Simulation summary

compound, case, functional, remark, "intrinsic switching field from the maximum slope of the energy path, forward [MV/cm]", "Ec,int from the path's maximum slope, backward direction [MV/cm]"
"Pca2_1 HfO₂:(Gd,Ti) with 6.25% Gd and 3.12% Ti on the cation sublattice and 1.56% charge-compensating V_O on the O sublattice", "zero external stress, single Hf₂₉Gd₂TiO₆₃ SQS cell, concerted ferroelectric switching by O migration across the cation layers via Pbcm", r2SCAN meta-GGA, the same calculation in r2SCAN+rVV10 missed its lab check; real films switch at far lower fields, 17.2, 19.7
polar orthorhombic (Pca21) HfO2, "(001) film at +2% biaxial strain, uniform polarization reversal through the tetragonal structure", DFT-LDA, "the same calculation in r2SCAN+rVV10 missed its lab check; the tetragonal structure is no minimum here, so the path may pass by others; real films switch at far lower fields", 17.2, 17.2